DFT results

optB86b-vdW gives 5L-WSe2 in the AbA BcB AbA CaC AcA configuration (sites lettered from the bottom, anions in capitals) (remark: not checked against measurements) a lattice constant (fixed at the lone layer's) of 3.297 Å, an interlayer binding energy (per interface) of 24.98 meV/Å², an electrostatic potential step (vacuum above minus below) of 50.9 mV and an out-of-plane 2D polarization (positive upward) of 0.451 pC/m. DFT (LDA) predicts that a 5-layer stack of BN in Ab Bc Ca Ab Ba stacking (sites lettered from the bottom, anions in capitals) (remark: not checked against measurements) has a lattice constant (fixed at the lone layer's) of 2.489 Å, an electrostatic potential step (vacuum above minus below) of 445.6 mV and an out-of-plane 2D polarization (positive upward) of 3.945 pC/m. DFT-r2SCAN predicts that an α-In2Se3-type Ga2Se3 monolayer (at +2% biaxial strain, relaxed from a polar start, fourfold metal below and sixfold above) (remark: not checked against measurements; another form is lower than the polar one) has a lattice constant of 3.869 Å, a thickness between its outer atomic planes of 6.22 Å, a height of the middle anion above the metals' mean of 0.371 Å, an out-of-plane 2D polarization (positive upward) of -10.64 pC/m, an electrostatic potential step (vacuum above minus below) of -1.202 V and a mean in-plane 2D stress (positive if tensile) of 2.46 N/m. optB86b-vdW gives parallel bilayer WS2 on the sliding pathway with initial state AbA BcB and final state AbA CaC (under a vertical pressure of 1 GPa, sites lettered from the bottom, anions in capitals) (remark: not checked against measurements) a lattice constant (fixed at the lone layer's) of 3.168 Å, a change in the electrostatic potential step (vacuum above minus below) of 145.9 mV, a switchable 2D polarization (half the magnitude of the change in the vertical dipole per area) of 0.646 pC/m, a 2D elastic constant C11 of one layer of 151.2 N/m and a 2D elastic constant C12 of one layer of 31.5 N/m.